{"formula": "amorphous SiO2 with 4.1 OH per nm²", "case": "reaction O-H* + HfI4 → O-HfI3* + HI at a full inhibitor layer of bis(dimethylamino)dimethylsilane (bound by SiMe2(NMe2)2 + H* → SiC4H12N* + C2H7N; 2.1 per nm²), less one molecule per cell,, 1.45 nm² cell, gas at 10 Pa", "xc": "transition-state theory on r2SCAN+rVV10", "remark": "not checked against measurements; an unconfirmed saddle; one patch of a glass that a learned potential made; the reference layer relaxed to a lower form; the separated products may be too high; the slab has a lower form; with estimated vibrations", "common logarithm of the net per-site reaction rate in s⁻¹ at 150 °C, competition from other reactions ignored": 1.9, "common logarithm of the net per-site reaction rate in s⁻¹ at 250 °C, competition from other reactions ignored": 1.2, "common logarithm of the net per-site reaction rate in s⁻¹ at 350 °C, competition from other reactions ignored": 0.8}